{"formula": "Cr3Si-type Mo3Sn", "case": "Ir replacing Sn (IrSn), 1 of 8 replaced", "xc": "r²SCAN", "ΔE_sub [eV]": -0.41}